Calculated properties

* Y8SiSe3S4 in R-3m, rhombohedral, Cl substituting for Se, 1 in 6: GGA-PBEsol density of electronic states g(E) within roughly 0.4 eV on either side of the Fermi level 0.378 states/eV per atom
* (11-20) Rh3Co4 surface in R-3m, rhombohedral, 5.2 Å film: GAM (remark: doubtful: it includes the strain energy of another functional's geometry) surface energy per unit area 2.27 J/m²
* RhIn5 in I4/mcm, Sn substituting for In (10-fold site), 1 in 20: HSE (remark: doubtful: it includes the strain energy of another functional's geometry) energy of substitution 0.19 eV
* (010) Cs2Cd2OSe2 surface in C2/m, monoclinic, 10.8 Å film: HISS+SOC calculated minimum vertical band gap 2.886 eV
* (001) TiCuB surface in Cmcm, orthorhombic, 4.5 Å film: DFT-LDA workfunction 4.45 eV
* (10-11) Pt4Ag surface in R-3m, rhombohedral, 4.8 Å film: r²SCAN mean nearest-neighbor separation 2.586 Å, slab thickness between the outermost nuclei 3.497 Å, separation of the closest pair of atoms 2.531 Å
* BaSr3O4 in Amm2: GGA-PBEsol (remark: doubtful: the cell and its end members may not have kept one structure) formation energy referenced to the P42/mnm phases of BaO and SrO 7.144 meV/atom
* Mn2Hg5 in P4/mbm, (100) surface, 14.6 Å film: GGA-PBEsol calculated energy gap 0.00 eV
* ordered Rb0.5K0.5IO3 in Pm, monoclinic, neutral O monovacancy (1-fold site), 30-atom cell, from the pure elements: MACE-MPA-0 (machine-learned potential) defect formation enthalpy ΔH_f 1.65 eV
* Mg2HfPt3 in P-3m1: vdW-DF-C09 density of electronic states g(E) within roughly 0.4 eV on either side of the Fermi level 0.460 states/eV per atom
* Rb6HgS4 in P6_3mc, hexagonal, N substituting for S (8-fold site), 1 in 16: r2SCAN+rVV10 (remark: doubtful: it includes the strain energy of another functional's geometry) energy of substitution 4.90 eV
* SrInP in P4/nmm, (100) surface, 10.7 Å film: HSE12 (remark: doubtful) workfunction 3.65 eV
* (11-20) LaNiSi2 surface in R-3m, rhombohedral, 5.9 Å film: HSE (remark: doubtful) density of electronic states g(E) within roughly 0.2 eV on either side of the Fermi level 0.399 states/eV per atom
* ZrSnS4 in C2/m, monoclinic, sheet, 1 layer: HSE06+D3(BJ) IP 7.28 eV
* A15 triniobium aluminide in Pm-3n, cubic, Re substituting for Nb, 1 in 24: AM05 density of electronic states g(E) within roughly 0.4 eV on either side of the Fermi level 1.201 states/eV per atom
* Zr5Sb4 in P6_3/mcm, hexagonal, Hf substituting for Zr (7-fold site), 5% Hf: GGA-PBEsol density of electronic states g(E) within roughly 0.4 eV on either side of the Fermi level 0.588 states/eV per atom
* Hf3Ir5 in Pbam, orthorhombic: HSE density of electronic states g(E) within roughly 0.4 eV on either side of the Fermi level 0.275 states/eV per atom
* Pd2NiAu in P4/mmm: HSE (remark: doubtful: it includes the strain energy of another functional's geometry) E_f -0.20 eV per atom
* Ru3Rh in P63/mmc, Mn substituting for Ru, 1 in 18: vdW-DF2 density of electronic states g(E) within roughly 0.4 eV on either side of the Fermi level 0.977 states/eV per atom, spin polarization near E_F 3.45 %, net spin magnetisation per cell 1.938 μB, highest spin moment of any atom 2.659 μB
* Ti3AlCu12 in Fmm2: PET-MAD-S 1.6 (machine-learned potential) E_f -0.11 eV per atom
* Rh2Al3 in P-3m1, neutral Rh interstitial, 30-atom cell: HSE density of electronic states g(E) within roughly 0.4 eV on either side of the Fermi level 0.305 states/eV per atom
* BaSrCd3Hg in R3m: PET-OMAD-S (machine-learned potential) E_f -0.35 eV per atom
* InAl4N5 in Imm2, neutral In vacancy, 50-atom cell, from the pure elements: GGA-PBEsol defect formation enthalpy ΔH_f 5.96 eV
* K5AuI4 in I4/mmm, tetragonal, neutral K monovacancy (next to 4 Au and 2 I), 30-atom cell, from the pure elements: SCAN+rVV10 (remark: doubtful: it includes the strain energy of another functional's geometry) defect formation enthalpy ΔH_f 4.43 eV